{"formula": "cubic RhSi (rhodium monosilicide)", "sg": "P213", "case": "free-standing 1.08 nm thick (111) film, asymmetric slab of 16 atomic layers, Rh-terminated top surface cut 0.81 Å above the next Si layer, T = 300 K, transport along [10-1], projected onto atomic spheres", "xc": "DFT (r2SCAN)", "G_layer/G_total (ballistic, layer 7 from the top, Rh) [%]": 16.6, "G_layer/G_total (ballistic, layer 8 from the top, Si) [%]": 0.5, "G_layer/G_total (ballistic, layer 9 from the top, Rh) [%]": 3.0, "G_layer/G_total (ballistic, layer 10 from the top, Si) [%]": 2.0, "G_layer/G_total (ballistic, layer 11 from the top, Rh) [%]": 13.4, "G_layer/G_total (ballistic, layer 12 from the top, Si) [%]": 0.7}
{"formula": "hexagonal MoP (molybdenum monophosphide)", "sg": "P-6m2", "case": "free-standing 0.92 nm diameter [10-10] nanowire, 26-atom Mo13P13 repeat unit, axial transport at 300 K, atomic-sphere projection", "xc": "DFT (r2SCAN)", "remark": "magnetic here, unlike the bulk, perhaps spuriously; functionals differ widely on its moments; very sensitive to the Fermi level", "fraction of the ballistic conductance carried by undercoordinated atoms [%]": 77.0}
{"formula": "tetragonal NbP (niobium monophosphide)", "sg": "I41md", "case": "free-standing 0.93 nm diameter [110] nanowire, 20-atom Nb10P10 repeat unit, axial transport at 300 K, atomic-sphere projection", "xc": "DFT (r2SCAN)", "remark": "partly reconstructed from the ideal cut; magnetic here, unlike the bulk, perhaps spuriously; functionals differ widely on its moments; another spin state competes; the k-mesh may miscount a channel", "fraction of the ballistic conductance carried by undercoordinated atoms [%]": 82.0}
{"formula": "hexagonal Ru (elemental ruthenium)", "sg": "P63/mmc", "case": "free-standing 0.7 nm thick (10-10) film, 6 atomic layers thick, both surfaces Ru-terminated and cut 0.78 Å above the subsurface layer, ordered Cl overlayer of 8.7 atoms nm⁻² on top, T = 300 K, current in the [1-210] direction, atomic-sphere projection", "xc": "DFT (r2SCAN)", "remark": "magnetic here, unlike the bulk, perhaps spuriously; functionals differ widely on its moments; the adsorbed atoms are so close that they probably repel and overlap", "fraction of the ballistic conductance carried by layer 6 from the top [%]": 16.9}
{"formula": "hexagonal Os (osmium)", "sg": "P63/mmc", "case": "free-standing 0.71 nm thick (10-10) film, 6-atomic-layer slab, both surfaces Os-terminated and cut 0.79 Å above the next layer, T = 300 K, transport along [1-210], projected onto atomic spheres", "xc": "DFT (r2SCAN)", "remark": "magnetic here, unlike the bulk, perhaps spuriously; functionals differ widely on its moments", "fraction of the ballistic conductance carried by layer 1 from the top [%]": 20.9, "fraction of the ballistic conductance carried by layer 2 from the top [%]": 14.8, "fraction of the ballistic conductance carried by layer 3 from the top [%]": 14.3}
{"formula": "Ag", "sg": "Fm-3m", "case": "free-standing 4.98 nm thick (111) film, 21 atomic layers, 300 K, current along [10-1], by projection on atomic spheres", "xc": "DFT (r2SCAN)", "fraction of the ballistic conductance carried by layer 1 from the top [%]": 4.7, "fraction of the ballistic conductance carried by layer 2 from the top [%]": 4.7, "fraction of the ballistic conductance carried by layer 3 from the top [%]": 4.7, "fraction of the ballistic conductance carried by layer 4 from the top [%]": 4.8, "fraction of the ballistic conductance carried by layer 5 from the top [%]": 4.8, "fraction of the ballistic conductance carried by layer 6 from the top [%]": 4.8}
{"formula": "cubic CoSi (cobalt monosilicide)", "sg": "P213", "case": "free-standing 1.1 nm thick (100) film, slab of 20 atomic layers ending in Co/Si on each side, both truncated 0.87 Å above the next Co/Si plane, 300 K, current flow along the in-plane <100> axis of higher conductance, resolved by atomic-sphere projection", "xc": "DFT (r2SCAN)", "remark": "magnetic here, unlike the bulk, perhaps spuriously; functionals differ widely on its moments", "G_layer/G_total (ballistic, layer 13 from the top, Co) [%]": 8.3, "G_layer/G_total (ballistic, layer 14 from the top, Si) [%]": 0.6, "G_layer/G_total (ballistic, layer 15 from the top, Si) [%]": 0.6, "G_layer/G_total (ballistic, layer 16 from the top, Co) [%]": 8.0, "G_layer/G_total (ballistic, layer 17 from the top, Co) [%]": 15.4, "G_layer/G_total (ballistic, layer 18 from the top, Si) [%]": 1.8}
{"formula": "cubic RuAl (ruthenium monoaluminide)", "sg": "Pm-3m", "case": "free-standing 0.81 nm diameter [111] nanowire, 20-atom Al10Ru10 repeat unit, axial transport at 300 K, atomic-sphere projection", "xc": "DFT (r2SCAN)", "remark": "magnetic here, unlike the bulk, perhaps spuriously; functionals differ widely on its moments; another spin state competes; very sensitive to the Fermi level", "fraction of the ballistic conductance carried by undercoordinated atoms [%]": 84.0}
{"formula": "cubic NiAl (nickel monoaluminide)", "sg": "Pm-3m", "case": "free-standing 0.65 nm diameter [111] nanowire, 14-atom Al7Ni7 repeat unit, axial transport at 300 K, atomic-sphere projection", "xc": "DFT (r2SCAN)", "fraction of the ballistic conductance carried by undercoordinated atoms [%]": 90.0}
{"formula": "NiSi", "sg": "Pnma", "case": "free-standing 0.84 nm thick (001) film, 12 atomic layers, both faces Si-terminated and cut 0.59 Å above the next Ni layer, with 5.9 F atoms/nm² adsorbed in an ordered layer on the top face, 300 K, current along [010], by projection on atomic spheres", "xc": "DFT (r2SCAN)", "G_layer/G_total (ballistic, layer 12 from the top, Si) [%]": 5.4}
{"formula": "NiSi2", "sg": "Fm-3m", "case": "free-standing 1.24 nm thick (111) film, 12 atomic layers, both faces Si-terminated and cut 0.78 Å above the next Ni layer, with 8 O atoms/nm² adsorbed in an ordered layer on the top face, 300 K, current along [10-1], by projection on atomic spheres", "xc": "DFT (r2SCAN)", "ballistic conductance fraction on the O adatoms [%]": 3.1, "G_layer/G_total (ballistic, layer 1 from the top, Si) [%]": 3.1, "G_layer/G_total (ballistic, layer 2 from the top, Ni) [%]": 14.1, "G_layer/G_total (ballistic, layer 3 from the top, Si) [%]": 3.6, "G_layer/G_total (ballistic, layer 4 from the top, Si) [%]": 4.4, "G_layer/G_total (ballistic, layer 5 from the top, Ni) [%]": 16.8}
{"formula": "tetragonal NbAs (niobium monoarsenide)", "sg": "I41md", "case": "free-standing 1.77 nm thick (001) film, 12-atomic-layer slab with different top and bottom surfaces, ordered adsorption of O at 8.3 atoms nm⁻² on the Nb-terminated top, at 300 K, in-plane transport along the better-conducting <100> direction, site-projected within atomic spheres", "xc": "DFT (r2SCAN)", "ballistic conductance fraction on the O adatoms [%]": 1.8, "G_layer/G_total (ballistic, layer 1 from the top, Nb) [%]": 38.6, "G_layer/G_total (ballistic, layer 2 from the top, As) [%]": 1.7, "G_layer/G_total (ballistic, layer 3 from the top, Nb) [%]": 8.5, "G_layer/G_total (ballistic, layer 4 from the top, As) [%]": 0.8, "G_layer/G_total (ballistic, layer 5 from the top, Nb) [%]": 6.9}
{"formula": "Ir", "sg": "Fm-3m", "case": "free-standing 0.68 nm thick (110) film, 5 atomic layers, with 9.5 H atoms/nm² adsorbed in an ordered layer on the top face, 300 K, current along [1-10], by projection on atomic spheres", "xc": "DFT (r2SCAN)", "remark": "magnetic here, unlike the bulk, perhaps spuriously; functionals differ widely on its moments", "ballistic conductance fraction on the H adatoms [%]": 0.3, "fraction of the ballistic conductance carried by layer 1 from the top [%]": 21.9, "fraction of the ballistic conductance carried by layer 2 from the top [%]": 21.6, "fraction of the ballistic conductance carried by layer 3 from the top [%]": 14.3, "fraction of the ballistic conductance carried by layer 4 from the top [%]": 18.6, "fraction of the ballistic conductance carried by layer 5 from the top [%]": 23.3}
{"formula": "cubic Al (aluminium)", "sg": "Fm-3m", "case": "free-standing 0.8 nm thick (100) film, 4-layer slab at 300 K, current in the [011] direction, from site projections within atomic spheres", "xc": "DFT (r2SCAN)", "fraction of the ballistic conductance carried by layer 1 from the top [%]": 27.4, "fraction of the ballistic conductance carried by layer 2 from the top [%]": 22.6}
{"formula": "tetragonal CuAl2 (copper dialuminide)", "sg": "I4/mcm", "case": "free-standing 0.8 nm thick (100) film, [001] transport at 300 K, 8-atomic-layer slab with two Al-terminated surfaces, each cleaved 1.09 Å above the underlying Al layer, top side carrying an ordered F adlayer of 3.5 × 10¹⁴ atoms/cm², from projections onto atom-centered spheres", "xc": "DFT (r2SCAN)", "ballistic conductance fraction on the F adatoms [%]": 1.2, "G_layer/G_total (ballistic, layer 1 from the top, Al) [%]": 9.3, "G_layer/G_total (ballistic, layer 2 from the top, Al) [%]": 9.5, "G_layer/G_total (ballistic, layer 3 from the top, Cu) [%]": 23.9, "G_layer/G_total (ballistic, layer 4 from the top, Al) [%]": 8.2, "G_layer/G_total (ballistic, layer 5 from the top, Al) [%]": 7.9}
{"formula": "hexagonal NbSi2 (niobium disilicide)", "sg": "P6222", "case": "free-standing 0.66 nm thick (0001) film, 3-layer slab at 300 K, current in the [11-20] direction, from site projections within atomic spheres", "xc": "DFT (r2SCAN)", "fraction of the ballistic conductance carried by layer 1 from the top (Nb/Si) [%]": 35.2, "fraction of the ballistic conductance carried by layer 2 from the top (Nb/Si) [%]": 19.0, "fraction of the ballistic conductance carried by layer 3 from the top (Nb/Si) [%]": 45.8}
{"formula": "cubic W (wolfram)", "sg": "Im-3m", "case": "free-standing 1.79 nm thick (110) film, 8-layer slab at 300 K, current in the [1-1-1] direction, from site projections within atomic spheres", "xc": "DFT (r2SCAN)", "fraction of the ballistic conductance carried by layer 1 from the top [%]": 20.4, "fraction of the ballistic conductance carried by layer 2 from the top [%]": 9.8, "fraction of the ballistic conductance carried by layer 3 from the top [%]": 10.1, "fraction of the ballistic conductance carried by layer 4 from the top [%]": 9.7}
{"formula": "cubic Rh (elemental rhodium)", "sg": "Fm-3m", "case": "free-standing 1.33 nm thick (100) film, 7-layer slab at 300 K, current in the [011] direction, from site projections within atomic spheres", "xc": "DFT (r2SCAN)", "fraction of the ballistic conductance carried by layer 1 from the top [%]": 16.2, "fraction of the ballistic conductance carried by layer 2 from the top [%]": 13.9, "fraction of the ballistic conductance carried by layer 3 from the top [%]": 12.7, "fraction of the ballistic conductance carried by layer 4 from the top [%]": 14.5}
{"formula": "cubic Mo (molybdenum)", "sg": "Im-3m", "case": "free-standing 3 nm thick (111) film, 33-layer slab at 300 K, current in the [10-1] direction, from site projections within atomic spheres", "xc": "DFT (r2SCAN)", "fraction of the ballistic conductance carried by layer 1 from the top [%]": 3.6, "fraction of the ballistic conductance carried by layer 2 from the top [%]": 2.6, "fraction of the ballistic conductance carried by layer 3 from the top [%]": 3.8, "fraction of the ballistic conductance carried by layer 4 from the top [%]": 2.4, "fraction of the ballistic conductance carried by layer 5 from the top [%]": 2.3, "fraction of the ballistic conductance carried by layer 6 from the top [%]": 3.1}
{"formula": "TiSi2", "sg": "Fddd", "case": "free-standing 1.49 nm thick (001) film, with a the shortest axis and c the longest, 7 atomic layers, 300 K, current along [1-10], by projection on atomic spheres", "xc": "DFT (r2SCAN)", "fraction of the ballistic conductance carried by layer 7 from the top (Ti/Si) [%]": 22.3}
{"formula": "tetragonal MoSi2 (moly disilicide)", "sg": "I4/mmm", "case": "free-standing 0.68 nm thick (110) film, 3 layers of atoms, upper face decorated with ordered hydrogen adatoms (5.6 nm⁻²), J ∥ [1-1-1], T = 300 K, decomposed by projected weight in spheres around the atoms", "xc": "DFT (r2SCAN)", "ballistic conductance fraction on the H adatoms [%]": 0.6, "fraction of the ballistic conductance carried by layer 1 from the top (Mo/Si) [%]": 55.4, "fraction of the ballistic conductance carried by layer 2 from the top (Mo/Si) [%]": 5.3, "fraction of the ballistic conductance carried by layer 3 from the top (Mo/Si) [%]": 38.6}
{"formula": "cubic TiN (titanium(III) nitride)", "sg": "Fm-3m", "case": "free-standing 0.75 nm diameter [110] nanowire, 14-atom Ti7N7 repeat unit, axial transport at 300 K, atomic-sphere projection", "xc": "DFT (r2SCAN)", "remark": "magnetic here, unlike the bulk, perhaps spuriously", "fraction of the ballistic conductance carried by undercoordinated atoms [%]": 75.0}
{"formula": "cubic Al3Sc (scandium trialuminide)", "sg": "Pm-3m", "case": "free-standing 0.95 nm diameter [110] nanowire, 24-atom Al18Sc6 repeat unit, axial transport at 300 K, atomic-sphere projection", "xc": "DFT (r2SCAN)", "fraction of the ballistic conductance carried by undercoordinated atoms [%]": 83.0}
{"formula": "cubic Cu (copper)", "sg": "Fm-3m", "case": "free-standing 3.1 nm thick (111) film, 15 layers of atoms, upper face decorated with ordered nitrogen adatoms (9 nm⁻²), J ∥ [10-1], T = 300 K, decomposed by projected weight in spheres around the atoms", "xc": "DFT (r2SCAN)", "remark": "the adsorbed layer is unstable against desorbing as molecules", "ballistic conductance fraction on the N adatoms [%]": 4.2, "fraction of the ballistic conductance carried by layer 1 from the top [%]": 6.9, "fraction of the ballistic conductance carried by layer 2 from the top [%]": 5.3, "fraction of the ballistic conductance carried by layer 3 from the top [%]": 6.4, "fraction of the ballistic conductance carried by layer 4 from the top [%]": 6.4, "fraction of the ballistic conductance carried by layer 5 from the top [%]": 6.4}
{"formula": "cubic CoSi2 (cobalt disilicide)", "sg": "Fm-3m", "case": "free-standing 2.97 nm thick (111) film, 29-layer slab, Si-terminated on both sides, outermost Si–Si interlayer spacing 1.53 Å before relaxation, transport along [10-1] at 300 K, projected onto atomic spheres", "xc": "DFT (r2SCAN)", "G_layer/G_total (ballistic, layer 25 from the top, Si) [%]": 1.0, "G_layer/G_total (ballistic, layer 26 from the top, Si) [%]": 1.1, "G_layer/G_total (ballistic, layer 27 from the top, Co) [%]": 8.6, "G_layer/G_total (ballistic, layer 28 from the top, Si) [%]": 1.4, "G_layer/G_total (ballistic, layer 29 from the top, Si) [%]": 2.0}
{"formula": "cubic Pt (platinum)", "sg": "Fm-3m", "case": "free-standing 0.93 nm diameter [111] nanowire, 31 atoms per unit cell, T = 300 K, transport along the wire axis, projected onto atomic spheres", "xc": "DFT (PBEsol)", "remark": "very sensitive to the Fermi level", "fraction of the ballistic conductance carried by undercoordinated atoms [%]": 81.0}
{"formula": "orthorhombic PtSi (platinum monosilicide)", "sg": "Pnma", "case": "free-standing 0.76 nm diameter [001] nanowire, 18-atom Pt9Si9 repeat unit, axial transport at 300 K, atomic-sphere projection", "xc": "DFT (r2SCAN)", "remark": "partly reconstructed from the ideal cut; gapped, so only thermal carriers conduct and the value is very unsure", "fraction of the ballistic conductance carried by undercoordinated atoms [%]": 91.0}
{"formula": "cubic Ta (elemental tantalum)", "sg": "Im-3m", "case": "free-standing 0.48 nm thick (111) film, 5-layer slab at 300 K, current in the [10-1] direction, from site projections within atomic spheres", "xc": "DFT (r2SCAN)", "remark": "magnetic here, unlike the bulk, perhaps spuriously; functionals differ widely on its moments", "fraction of the ballistic conductance carried by layer 1 from the top [%]": 22.0, "fraction of the ballistic conductance carried by layer 2 from the top [%]": 20.2, "fraction of the ballistic conductance carried by layer 3 from the top [%]": 15.5}
{"formula": "orthorhombic Ru2Si (ruthenium silicide)", "sg": "Pnma", "case": "free-standing 0.99 nm thick (001) film, conduction along [010] at 300 K, partitioned by atomic-sphere projection weights, slab of 16 atomic layers cleaved to leave Si 0.24 Å above the underlying Ru plane on each face", "xc": "DFT (r2SCAN)", "G_layer/G_total (ballistic, layer 7 from the top, Si) [%]": 0.5, "G_layer/G_total (ballistic, layer 8 from the top, Ru) [%]": 9.9}
{"formula": "hexagonal TaN (tantalum(III) nitride)", "sg": "P-6m2", "case": "free-standing 1.76 nm thick (11-20) film, 12-layer slab at 300 K, current in the [0001] direction, from site projections within atomic spheres", "xc": "DFT (r2SCAN)", "remark": "magnetic here, unlike the bulk, perhaps spuriously", "fraction of the ballistic conductance carried by layer 1 from the top (Ta/N) [%]": 26.5, "fraction of the ballistic conductance carried by layer 2 from the top (Ta/N) [%]": 12.5, "fraction of the ballistic conductance carried by layer 3 from the top (Ta/N) [%]": 5.0, "fraction of the ballistic conductance carried by layer 4 from the top (Ta/N) [%]": 2.4, "fraction of the ballistic conductance carried by layer 5 from the top (Ta/N) [%]": 2.2, "fraction of the ballistic conductance carried by layer 6 from the top (Ta/N) [%]": 1.3}
{"formula": "cubic CoAl (cobalt monoaluminide)", "sg": "Pm-3m", "case": "free-standing 1.2 nm thick (110) film, 6 layers of atoms, upper face decorated with ordered nitrogen adatoms (8.9 nm⁻²), J ∥ [001], T = 300 K, decomposed by projected weight in spheres around the atoms", "xc": "DFT (PBEsol)", "remark": "the adsorbed layer is unstable against desorbing as molecules", "ballistic conductance fraction on the N adatoms [%]": 4.7, "fraction of the ballistic conductance carried by layer 1 from the top (Al/Co) [%]": 18.8, "fraction of the ballistic conductance carried by layer 2 from the top (Al/Co) [%]": 14.0, "fraction of the ballistic conductance carried by layer 3 from the top (Al/Co) [%]": 11.4, "fraction of the ballistic conductance carried by layer 4 from the top (Al/Co) [%]": 10.8, "fraction of the ballistic conductance carried by layer 5 from the top (Al/Co) [%]": 15.1}
{"formula": "orthorhombic TiSi (titanium monosilicide)", "sg": "Pnma", "case": "free-standing 0.85 nm diameter [010] nanowire, 14-atom Ti7Si7 repeat unit, axial transport at 300 K, atomic-sphere projection", "xc": "DFT (r2SCAN)", "remark": "magnetic here, unlike the bulk, perhaps spuriously", "fraction of the ballistic conductance carried by undercoordinated atoms [%]": 92.0}